DFT results

Calculations on a nanosheet of CdSnBr6 with r2SCAN yield an ionization potential (IP) of 7.58 eV.
With PBE, we obtain for a sheet of As2Se3 (+1.6% uniaxial strain along a shortest lattice vector, other dimensions held) an ionization potential (IP) of 5.01 eV.